First-principles data

According to DFT-PBEsol, Cd2Zn3Se3Te2 (space group R3m) (-1% biaxial strain in the (11-20) plane) has an elastic strain energy of 1.512 meV/atom and a mean in-plane stress σ∥ (positive = tensile) of -0.912 GPa.
At the PET-OMAD-S (machine-learned potential) level, anti-ThCr2Si2-type La2BiO2 (+1.12% shear strain between [001] and [100]) shows an elastic strain energy of 0.076 meV/atom and a shear component of the stress tensor of 0.141 GPa.
At the vdW-DF level, LiCuGa2Se4 (space group I-4) (+0.75% uniaxial strain along [110]) shows an elastic strain energy of 0.211 meV/atom and a uniaxial stress (tension positive) of 0.367 GPa.
At the GFN1-xTB (tight binding) level, 1T-PtS2 (+1.12% shear strain between [1-100] and [0001]) (remark: doubtful: it relaxed to a cell whose proportions differ from the given one's by over 8%) shows an elastic strain energy of -49.40 meV/atom and a shear component of the stress tensor of 0.678 GPa.
At the MACE-MPA-0 (machine-learned potential) level, Cd2HfSnO6 (space group R3) (+3% biaxial strain in the (0001) plane) shows an elastic strain energy of 21.96 meV/atom and a mean in-plane stress σ∥ (positive = tensile) of 8.933 GPa.
According to DFT (r2SCAN), In2Al2PAs3 (space group R3m) (+2.25% shear strain between [1-100] and [11-20]) has an elastic strain energy of 1.605 meV/atom and a shear component of the stress tensor of 0.916 GPa.
At the PET-MAD-S 1.6 (machine-learned potential) level, CuSn4 (space group Ccce) (+2% uniaxial strain along [010], other dimensions held) (remark: doubtful) shows an elastic strain energy of 2.845 meV/atom and a uniaxial stress (tension positive) of 1.830 GPa.
According to DFT (r2SCAN), wurtzite MgSe (+2.25% uniaxial strain along [1-100]) has an elastic strain energy of 2.018 meV/atom and a uniaxial stress (tension positive) of 1.127 GPa.
According to DFT-PBEsol, RbSnInBr4Cl2 (space group C2) (-0.8% biaxial strain in the (001) plane) has an elastic strain energy of 0.331 meV/atom and a mean in-plane stress σ∥ (positive = tensile) of -0.182 GPa.
At the PET-OMAD-S (machine-learned potential) level, Sr2SnO2SeS (space group Cm) (+0.5% biaxial strain in the (100) plane) shows an elastic strain energy of 0.388 meV/atom and a mean in-plane stress σ∥ (positive = tensile) of 0.577 GPa.
According to DFT-PBEsol, CdZn4Se5 (space group R3m) (-2.25% biaxial strain in the (0001) plane, other dimensions held) has an elastic strain energy of 11.12 meV/atom and a mean in-plane stress σ∥ (positive = tensile) of -3.546 GPa.
According to Tersoff (force field), zinc-blende SiGe (space group F-43m) (+2.4% biaxial strain in the (110) plane, other dimensions held) has an elastic strain energy of 15.48 meV/atom and a mean in-plane stress σ∥ (positive = tensile) of 4.607 GPa.